Simulation summary

CaIr3 (R-3m) | DFT (r2SCAN) | formation energy: -0.3 eV atom⁻¹
CuFeGa4O8 (P-1) | r2SCAN+U | modulus of rigidity (G): 75 GPa | modulus of elasticity: 198 GPa
Sr2LaCoO5 (C2) | PET-OMat, harmonic, on a structure that the potential relaxed and DFT didn't | wavenumber of the lowest-lying q = 0 optical phonon computed with an ML potential (negative for an unstable mode): 61 cm⁻¹ | highest Γ-point phonon frequency without LO-TO splitting (machine-learning potential): 579 cm⁻¹ | MLIP-predicted frequency of the softest cell-doubling mode (negative for an unstable mode): -41 cm⁻¹ | wavenumber of the largest imaginary mode from a machine-learned force field (written as negative, 0 if absent): -41 cm⁻¹ | MLIP maximum phonon frequency: 580 cm⁻¹
NaLi3Sr2S4 (P3m1) | hybrid DFT (HSE06) | theoretical energy gap: 4.2 eV